Q: What does r2SCAN give for δ-SrSiO3?
A: The mass per unit volume is 3.66 g cm⁻³, the E_compound − E_competing phases is 38 meV per atom and the atomization energy per atom is 6.23 eV atom⁻¹.
In the lab, SrSiO3 (hexagonal SrSiO3) shows a density of 3.65 g/cm³ (single crystal).

Q: What does r2SCAN give for Ta2Ga3As [Amm2, no. 38]?
A: The formation energy per atom is -0.26 eV atom⁻¹.

Q: What does PET-MAD give for a (0 1 2)-oriented MgNi2O4 surface [Pmma, no. 51]?
A: The non-dissociative CH4 adsorption energy for structures optimised and evaluated with a machine-learning interatomic potential is -0.20 eV.

Task: estimate the r2SCAN result for Dy16O23(O2) [P1, no. 1].
Answer: mean atomic volume 14.7 Å3/atom